Computed values

At the rev-vdW-DF2//r2SCAN+rVV10 level, the reaction [C7H5O]* + HfCp(NMe2)3 → NMe2* + [C7H5O]Hf(C5H5)(NMe2)2* (HfCp(NMe2)3 = (cyclopentadienyl)tris(dimethylamido)hafnium) at a full inhibitor layer of benzaldehyde (bound by benzaldehyde → C7H5O* + ½ H2; 2.5 per nm²) on bare (0001) face of ruthenium (supercell area of 1.57 nm²) (remark: not checked against measurements; a surface atom is drawn up, over an unknown barrier) shows a final-state energy with products adsorbed, relative to reactants at infinite separation of 1.30 eV.
At the RPBE ΔSCF on r2SCAN+rVV10 geometries level, a Cl atom (in Cl4Mo; bonded to Mo, and to 2 Co of the surface) of reacted MoCl5 (split into Cl4Mo (on Co) and Cl (on Co)) on adsorbate-free Co (0001) facet (coverage 1.19 × 10¹⁴ cm⁻²) (remark: not checked against measurements; other products may be lower) shows a Cl 2p3/2 core-electron binding energy shift (ΔCEBE) relative to Cl bound to H in an isolated HCl molecule once the adsorbate-free substrate's work function is added of -3.89 eV.
At the DD-PBE0 on HSE06 geometries level, the vacancy–vacancy complex (Vac_O–Vac_Si) in Si2N2O (Cmc2_1, orthorhombic) (charge 0, spin 1, about C1 symmetry, nucleus: N with 2 Si at 1.65 to 1.66 Å, 3.04 Å from the atom with the most spin) (remark: the ground state is unsure) shows an isotropic hyperfine parameter A_iso of ¹⁴N of 25.5 MHz, a ¹⁴N anisotropic hyperfine constant b (A∥ = a + 2b) of 4.11 MHz, a C_Q(¹⁴N) of -1.71 MHz and a spin density integrated over the atom's Voronoi cell of 0.177 electrons.
At the r2SCAN meta-GGA level, Pd at the Cu(111)/α-quartz SiO2(0001) coincidence interface with O-terminated SiO2 (solute on an Cu site, 1.1 Å from the interface, 0.66 nm²/solute, 4:1 matched surface cells, rotated 0°, SiO2 strained by 2.8%/2.8%) (remark: not checked against measurements; an idealized interface, with no sites tried inside the SiO2) shows a dopant or impurity segregation energy, bulk Cu substitutional site as zero (negative if trapped) of 0.08 eV.
At the LC-ωPBE-D3(BJ)/SMD//B3LYP-D4 with no outer waters level, the aqueous equilibrium [Ag(H2O)5]⁺ + C2H3N3 ⇌ [Ag(C2H3N3)(H2O)2]⁺ + 3 H2O (ligand, in any protonation state: 1,2,4-triazole) (remark: the same calculation in ωB97M-V/SMD missed its lab check; the method's mean absolute error on like measurements is 8.8 log units; a structure keeps a stray imaginary mode) shows a log10 of the complex formation constant at 25 °C of 6.5.
According to r2SCAN + transition-state theory, H_i defect in amorphous In-Ga-Zn oxide, cation ratio In:Ga:Zn = 1:2:1 (171-atom supercell, sample 6) (remark: a learned potential made the glass; not checked against measurements) has a kinetic isotope effect for diffusion, D_H/D_D, at 100 °C of 3.1, a kinetic isotope effect for diffusion, D_H/D_D, at 200 °C of 2.4, a kinetic isotope effect for diffusion, D_H/D_D, at 300 °C of 2.0 and a kinetic isotope effect for diffusion, D_H/D_D, at 400 °C of 1.8.
According to HSE06 on r2SCAN geometries, a Zn atom (bonded to 4 O and 1 H; to 4 O without the defect; 1.63 Å from the defect) at an O vacancy holding one H (charge +1; as H on metal; the missing O was bonded to 1 Ga and 3 Zn; nearest metals Zn at 1.7 Å, Zn at 1.8 Å, Zn at 2.6 Å, Ga at 3.2 Å and Ga at 3.2 Å) in amorphous oxide of Ga and Zn in the atomic ratio 1:1 (remark: such values missed their lab check; a learned potential made the glass; includes a lasting rearrangement of the glass) has a nuclear quadrupole coupling constant C_Q of ⁶⁷Zn of 10.5 MHz.
At the RPA+rSE@PBEsol//r2SCAN+rVV10 level, adsorption system of HF on hydroxylated In2O3(111) (bixbyite), 3.4 bridging OH nm^-2 (molecular adsorption, coverage 0.56 nm⁻²) (remark: not checked against measurements; at best metastable, as a reacted form is lower in r2SCAN+rVV10) shows an adsorption energy (negative if bound) of -0.92 eV.
According to ωB97M-V/SMD//B3LYP-D4 with 12 explicit outer waters plus a DLPNO-CCSD(T) correction found without them, the reaction [Ga(NH3)2(H2O)4]³⁺ ⇌ [Ga(NH3)2(OH)(H2O)3]²⁺ + H⁺ in aqueous solution (remark: the same calculation in ωB97M-V/SMD missed its lab check; the method's mean absolute error on like measurements is 1.9 log units) has an acid dissociation exponent at 25 °C of 1.6.
At the r2SCAN meta-GGA level, tetragonal (P42/nmc) Hf0.5Zr0.5O2 doped with 6.25 at.% Si (cation basis) (in-plane lattice fixed to the polar phase's (111) plane at -1% biaxial strain, most stable orientation of this phase, one Hf15Zr15Si2O64 special quasirandom structure) (remark: not checked against measurements; the tetragonal cell is distorted, and is tetragonal only on average) shows an orientationally averaged ε_∞ of 4.76.
According to r2SCAN meta-GGA, substitutional Sc on the Ti site in anatase TiO2 (I4_1/amd, tetragonal) (in the q = -1 charge state) has an O Bader charge (mean of 4 atoms, 2.0 Å from defect centre) of -1.18 e, an O Bader charge (mean of 2 atoms, 2.1 Å from defect centre) of -1.19 e, a Ti Bader charge (mean of 4 atoms, 3.1 Å from defect centre) of 2.32 e, a Ti Bader charge (mean of 4 atoms, 3.8 Å from defect centre) of 2.32 e and a q_Bader(O) for one atom 3.9 Å from the defect center of -1.17 e.
At the ωB97M-V/SMD//B3LYP-D4 level, OH⁻-induced splitting of WO2(OH)-OWO2OH (WO3 model cluster) at its W–O bond under aqueous conditions (no further explicit waters, etchant at 1 mol/L, hydrolysis) (remark: this method missed its lab check; the metal has fewer neighbors than in many solids, so may react far more easily than its film; the metal may hold too few waters; with so few waters the separated reactants lie too high, so the etchant seems too reactive; ωB97M-V's barriers on metals are below measured ones; forms with a further bridge, which can be much lower, were left out) shows a Gibbs free energy barrier at 25 °C (largest rise from the reactants or any preceding minimum) of 16.3 kJ/mol and a lg(k/s⁻¹) per bond from Eyring theory at 25 °C and c(etchant) = 1 mol/L of 9.9.
According to LAK on r2SCAN geometries, heavily doped SiGe (F-43m) with 3.12% substitution of Si by B ([B] = 7.3×10²⁰ cm⁻³) (periodically doped ordered alloy, neutral impurities, r2SCAN cell parameters from before doping, excluding SOC) (remark: not checked against measurements) has a host-core-aligned shift of the valence band maximum (VBM) with doping of 0.078 eV, a band-unfolding weight of the VBM state of 99 %, a B-projected weight of the valence-band edge of 1.8 %, a ΔE_C on doping (host-core aligned) of 0.064 eV, an unfolded weight at the conduction band edge E_c of 100 % and a B-projected weight of the conduction-band edge of 0.7 %.
According to ωB97M-V//PBE0-D3(BJ), the gas-phase reaction Ag(hfac)(CNMe) → Ag(hfac) + CNMe (CNMe: methyl isocyanide, hfac: hexafluoroacetylacetonato) (remark: not checked against measurements) has a bond dissociation enthalpy (BDE) at 298 K of 132.6 kJ/mol, a free energy change ΔG for the reaction at 298 K, 1 bar of 94 kJ/mol, a free energy change ΔG for the reaction at 500 K, 1 bar of 64 kJ/mol and a free energy change ΔG for the reaction at 700 K, 1 bar of 35 kJ/mol.
At the r2SCAN+rVV10 level, the etch step *PtCl2 + *Cl → PtCl3(g) (the Pt is an adatom, and takes Cl from the terrace) on Pt(111) with 3.7 Cl/nm² on the terrace (cell area 1.07 nm²) (remark: its electronic state is in doubt) shows a r(Pt-Cl) at the TS, bond formed of 2.52 Å, an interatomic Pt-Cl distance in the activated complex (bond cleaved by the reaction) of 2.81 Å and a lower bound on ν‡, the imaginary frequency at the saddle point of 119 cm⁻¹.
At the HSE06 (relaxed in HSE06) level, an O vacancy holding one H in amorphous In-Ga oxide (In:Ga = 2:1) (mean over sites, Fermi level at the conduction band minimum, against ½O2 and ½H2) (remark: a learned potential made the glass; not checked against measurements; some of its traps are shallow in r2SCAN, and may ionise in a larger cell) shows an E^f (q = -1) of 5.03 eV.
According to r2SCAN meta-GGA, an O atom (neighbours Ga at 1.86 Å (which has 3 O), Ga at 1.90 Å (4 O), In at 2.10 Å (5 O); 2.29 Å from the defect) at an O vacancy (charge +1; the missing O was bonded to 1 In, 1 Ga and 1 Zn; nearest metals Ga at 1.7 Å, Zn at 2.0 Å, In at 2.5 Å, Ga at 3.1 Å and In at 3.4 Å) in amorphous In-Ga-Zn oxide (In:Ga:Zn = 1:3:2) (remark: a learned potential made the glass; this form is never the stable one in HSE06) has a l = 0 component of the spin population in the atom's PAW augmentation sphere of 0.007 electrons and an α minus β p-electron population in the atom's PAW sphere of 0.043 electrons.
According to r2SCAN ΔSCF on r2SCAN+rVV10 geometries, a C atom (in C5H2F6O2; bonded to 2 C and O) of reacted hexafluoroacetylacetone (enol) (inserted into a surface Si-Si bond) on Si(100)-(2×1) with every dimer capped by one OH and one H, the OH groups aligned on one side of the row (coverage 0.85 × 10¹⁴ cm⁻²) (remark: not checked against measurements; other products may be lower; less sure, as electrons probably drifted into a level that the hole pulls down) has a change in carbon 1s binding energy from that of carbon bonded to O and 2 C in gaseous hexafluoroacetylacetone at heavy-atom distances of 1.23, 1.43 and 1.54 Å of -3.17 eV and a final-state (screening) part of the C 1s shift (relative to C bonded to O and 2 C in gaseous Hhfac, 1.23, 1.43 and 1.54 Å from its heavy neighbours) of -1.80 eV.
At the PBEsol ΔSCF on HSE06 geometries level, an O atom (bonded to 2 Sn at 1.95 to 1.97 Å with an angle of 134°; 3.1 Å into the rutile SnO2 from the interface) in a stack of amorphous SiO2 on rutile SnO2(101) (remark: atoms' shifts narrowly missed their lab check; one small model of the interface) shows a core-level O 1s binding-energy shift (relative to the mean line inside the rutile SnO2) of -1.24 eV, an initial-state part of the O 1s shift (relative to the mean line inside the rutile SnO2) of -1.24 eV and a final-state (screening) part of the O 1s shift (relative to the mean line inside the rutile SnO2) of 0.00 eV.
At the DFT-LDA level, nonpolar orthorhombic Pbcn HfO2 co-doped with 12.5% Sc on the cation sublattice and 6.25% F on the anion sublattice (zero stress, one Hf28Sc4O60F4 special quasirandom structure (SQS)) (remark: not checked against measurements) shows an energy difference from the polar Pca2_1 phase, E − E(Pca2_1) of 126.7 meV per formula unit.
According to optB86b-vdW on r2SCAN geometries, interstitial Mg diffusion in WSi2 (I4/mmm, tetragonal) (remark: not checked against measurements) has a barrier to migration parallel to the (001) plane of 2.41 eV and an upper bound on the 3D migration barrier of 3.71 eV.
According to r2SCAN-D4/SMD//B3LYP-D4 with no outer waters, the aqueous equilibrium [Ti(OH)4(H2O)2] + C6H13NO4 ⇌ [Ti(C6H11NO4)(OH)2] + 4 H2O (ligand, in any protonation state: bicinate) (remark: not checked against measurements, and ωB97M-V/SMD's mean absolute error on binding constants is 8.1 log units) has a log K at 25 °C of 12.4.
According to HSE06 (relaxed in HSE06), an O vacancy holding two H in amorphous In-Ga-Zn oxide (In:Ga:Zn = 2:1:2) (site average) (remark: a learned potential made the glass; not checked against measurements) has a lowest saddle-point energy relative to the initial site for one H hop between metals, q = 0 of 0.55 eV.
According to PBEsol (partly with r2SCAN force constants) + T-matrix and Boltzmann transport, substitutional C on the Ga site in GaAs (1 × 10²⁰ cm⁻³ neutral defects, each with 1 unpaired spin) (remark: the same calculation in r2SCAN missed its lab check; leaves out scattering by the defect's spin or reorientation; the change in the bonds probably reaches beyond the atoms calculated; from a small supercell, whose images affect the defect strongly) has a 300 K lattice thermal conductivity with phonon MFPs boundary-limited to 20 nm of 5.05 W m⁻¹ K⁻¹, a 300 K lattice thermal conductivity with phonon MFPs boundary-limited to 100 nm of 10.0 W m⁻¹ K⁻¹ and a 300 K lattice thermal conductivity with phonon MFPs boundary-limited to 1000 nm of 18.1 W m⁻¹ K⁻¹.